Formula  System  Theory  Density ρ [g cm⁻³]  Mean NN distance [Å]  Shortest Pd nearest-neighbour distance [Å]  d_max from Pd to its first coordination shell [Å]  Average transverse strain [%]  observed
cubic palladium diselenide  uniaxially strained by -1.2% along [001]  rev-vdW-DF2  7.289  2.503  2.581  2.616  0.505  unstrained PdSe2 (distorted pyrite-type orthorhombic, Pbca): density = 6.77 g/cm³